* orthorhombic IrCo₆Ni₅ (space group Immm): LDA DOS within ~0.4 eV of E_F 1.351 states/eV per atom, spin polarization near the Fermi level -46.51 %, maximum site-projected spin moment 1.635 μ_B
* tetragonal Ca₂Ni₄CuGe₃ (space group P-4m2), neutral antisite Ni on the Ge sublattice (4-fold site), periodic cell with 30 atoms: HSE DOS within ~0.4 eV of E_F 0.436 states/eV per atom
* tetragonal Mo₂RhPt (space group P4/mmm), neutral missing Mo atom, periodic cell with 32 atoms: HSE DOS within ~0.4 eV of E_F 0.519 states/eV per atom
* tetragonal YRh₃P (space group I4mm), Pt on the Rh site (12-fold site), sublattice concentration 1/15: AM05 DOS within ~0.4 eV of E_F 0.580 states/eV per atom
* YPdGe2 (space group C2/m): LDA DOS within ~0.4 eV of E_F 0.351 states/eV per atom
* tetragonal HfRh₂Ag (space group P4/mmm), neutral antisite Hf on the Ag sublattice, periodic cell with 32 atoms: r2SCAN+SOC (remark: doubtful) DOS within ~0.4 eV of E_F 0.437 states/eV per atom
* BaAg12 (space group C2/m), neutral Ag interstitial, 26-atom cell: HSE DOS within ~0.4 eV of E_F 0.243 states/eV per atom
* MnCo2Sn (space group Fm-3m), Li substituting for Co, 25% Li: HISS DOS within ~0.4 eV of E_F 0.291 states/eV per atom, spin polarization near the Fermi level -39.76 %, total magnetization of the cell 14.06 μ_B, maximum site-projected spin moment 4.336 μ_B
* orthorhombic Sc₄AsTe₃ (space group Cmmm), Al on the As site, sublattice concentration 1/4: r²SCAN DOS within ~0.4 eV of E_F 0.536 states/eV per atom
* tetragonal Zr₂CuAs₄ (space group P-4m2), neutral missing As atom (site 2 of 3), periodic cell with 28 atoms: HSE DOS within ~0.4 eV of E_F 0.198 states/eV per atom
* tetragonal Zr₄FeGa (space group P4/mcc), neutral missing Zr atom, periodic cell with 24 atoms: LDA DOS within ~0.4 eV of E_F 1.202 states/eV per atom
* orthorhombic Ca₂MgCu₃Sn₄ (space group C222), Hf on the Ca site, sublattice concentration 1/6: HSE DOS within ~0.4 eV of E_F 0.245 states/eV per atom
* hexagonal Ta₂Nb₃VN₆ (space group P-6m2): GGA-PBEsol DOS within ~0.4 eV of E_F 0.275 states/eV per atom
* La2PdZn (space group P21/m): r2SCAN+SOC DOS within ~0.4 eV of E_F 0.904 states/eV per atom
* tetragonal ScCo₂NiC (space group P4/mmm), neutral missing Ni atom, periodic cell with 30 atoms: HSE DOS within ~0.4 eV of E_F 0.327 states/eV per atom
* tetragonal Hf₂PdAg₃ (space group P4mm), Pt on the Pd site, sublattice concentration 1/4: GAM DOS within ~0.4 eV of E_F 0.459 states/eV per atom
* orthorhombic HfCuGaAl (space group Pmmm), Zn on the Ga site, sublattice concentration 1/8: N12 DOS within ~0.4 eV of E_F 0.380 states/eV per atom
* orthorhombic Nb₄ZnC₂As (space group Amm2): r²SCAN DOS within ~0.4 eV of E_F 0.341 states/eV per atom
* tetragonal YCuSi (space group P4/nmm), Ga on the Si site, sublattice concentration 1/8: LDA DOS within ~0.4 eV of E_F 0.440 states/eV per atom
* trigonal Y₃NiSn₅ (space group P31m), neutral missing Sn atom (9-fold site), periodic cell with 27 atoms: r2SCAN+rVV10 DOS within ~0.4 eV of E_F 0.552 states/eV per atom
* cubic TiAl₇ (space group Fm-3m), neutral missing Ti atom, periodic cell with 32 atoms: HSE DOS within ~0.4 eV of E_F 0.428 states/eV per atom
* monoclinic Zr₇C₃N₄ (space group C2/m), P on the N site (site 1 of 2), sublattice concentration 1/12: GGA-PBEsol DOS within ~0.4 eV of E_F 0.264 states/eV per atom
* orthorhombic Cu₂Pd₃O₈ (space group Imm2): GGA-PBEsol DOS within ~0.4 eV of E_F 0.426 states/eV per atom, maximum phonon frequency at Γ (simulation cell) 650.7 cm-1, ν_H 0.321, longitudinal sound speed in the polycrystalline material 5.195 km/s, transverse sound velocity v_t of the polycrystalline aggregate 2.668 km/s, elastic Debye temperature θ_D 396.7 K
* orthorhombic PbO₂ (space group Pnma), Te on the Pb site, sublattice concentration 1/8: r²SCAN DOS within ~0.4 eV of E_F 0.119 states/eV per atom
* cubic Mg₇TiH₁₆ (space group Fm-3m), neutral native Mg interstitial, periodic cell with 24 atoms: TPSS DOS within ~0.4 eV of E_F 0.089 states/eV per atom, total magnetization of the cell 0.167 μ_B, maximum site-projected spin moment 0.154 μ_B
* tetragonal VNi₂Zn (space group P4/mmm), neutral C interstitial, periodic cell with 32 atoms: LDA DOS within ~0.4 eV of E_F 0.688 states/eV per atom
* LaRh2P2 (space group Cmme), Hf substituting for La, 1 in 6: r²SCAN DOS within ~0.4 eV of E_F 0.478 states/eV per atom
* orthorhombic Fe₄PtPd₃ (space group Cmmm), neutral missing Pd atom (site 1 of 3), periodic cell with 32 atoms: GGA-PBEsol DOS within ~0.4 eV of E_F 0.792 states/eV per atom, spin polarization near the Fermi level -54.85 %, total magnetization of the cell 51.93 μ_B, maximum site-projected spin moment 2.964 μ_B
* monoclinic YZr₂Zn₉ (space group C2/m), Nb on the Zr site, sublattice concentration 1/6: optPBE-vdW DOS within ~0.4 eV of E_F 0.664 states/eV per atom
* tetragonal ScNi₄As₂ (space group P4₂/mnm), Zr on the Sc site, sublattice concentration 1/4: HSE DOS within ~0.4 eV of E_F 0.493 states/eV per atom
* tetragonal SrPtCuGa₂ (space group P4/nmm), Zn on the Ga site (5-fold site), x_Zn = 12.5%: TM DOS within ~0.4 eV of E_F 0.478 states/eV per atom
* tetragonal Pd₇GaAs₂Te₂ (space group I4/mmm), I on the Te site, sublattice concentration 1/4: AM05 DOS within ~0.4 eV of E_F 0.363 states/eV per atom